When YCuSnS3 (Pnma, #62) is calculated with DFT-r2SCAN, the zz component of the Sn electric-field-gradient tensor in its principal axis system is -6.00 ×10²¹ V/m² and the η of the EFG at Sn is 0.83.
When Cs$_3$RbCa$_2$F$_9$ (P$\bar{3}$m1) is calculated with DFT-r2SCAN, the average Bader volume of Cs is 36.7 Å^3, the average Bader volume of Rb is 22.8 Å^3, the average Bader volume of Ca is 11.4 Å^3 and the average Bader volume of F is 17.6 Å^3.
When Tb$_7$NiI$_{12}$ (R$\bar{3}$) is calculated with DFT-HSE06 (remark: 4f levels left out), the calculated energy band gap is 0.3 eV.
We ran DFT-r2SCAN on NaLiMoO$_4$ (Cmcm) and found that its average Bader charge of Na is 0.89 e, its average Bader charge of Li is 0.91 e, its average Bader charge of Mo is 2.69 e and its average Bader charge of O is -1.12 e.
We ran DFT-r2SCAN on Sr$_2$PdCu (P2$_1$/m) and found that its C$_{abs}$/V of a small sphere in water (400–700 nm) is 29 μm²/μm³ and its C$_{abs}$/V of a small sphere in water (700–1350 nm) is 8.6 μm²/μm³.
We ran r²SCAN+rVV10 on AgIn2AsS2 (I-4m2) and found that its CBM effective mass is 0.07 m_0.
When Sr2NiPd4Ga3 (P-4m2) is calculated with DFT-r2SCAN, the lightness (L*) is 82, the CIELAB red-green coordinate a* is 0.00, the CIELAB b* is 8 and the C*$_{ab}$ is 8.
When Pd$_3$SnTe (Pmc2$_1$) is calculated with DFT-r2SCAN, the electronic density of states N(E$_F$) with SO coupling is 0.45 per eV per atom.